## Pd3PtNi4Sn8 [I4mm]
vdW-DF2 results
remark: doubtful: the cell and its end members may not have kept one structure
E_mix (ref. PdNiSn2 and PtNiSn2, both P4mm): -0.384 meV per atom